Simulation summary

Within r2SCAN-D4//ωB97X-D3(BJ), the gas-phase dissociative ionization e⁻ + Hdmpd → dmpd + H⁺ + 2 e⁻ (parent molecule: 2,4-dimethyl-1,3-pentadiene, dmpd: 2,4-dimethylpentadienyl radical) is found to have a 0 K thermochemical threshold energy of 16.87 eV.